α-quartz SiO2(10-10) with 7.6 vicinal silanols per nm², surface O atom (bonded to H and Si, and to Hf of the adsorbate; donating an H bond to Cl; level with the adsorbate-free surface's top heavy atom; one of 2 alike) beside the adsorbed product of the step O-H* + HfCl4 → O-HfCl3* + HCl, coverage = 0.76/nm2 | r2SCAN on r2SCAN+rVV10 geometries (remark: the product may have lower forms) | Bader charge of O (ground state): -1.48 e | Bader charge of O (with the core hole, counting its charge): -0.90 e | range of the initial-state O 1s shifts over the like atoms (highest less lowest): 0.07 eV
alpha-Al<sub>2</sub>O<sub>3</sub>, phosphorus substitutional on aluminum (P<sub>Al</sub>), defect charge of -2 | r2SCAN | Bader charge of O (one atom 4.7 Å from the defect's centre): -1.67 e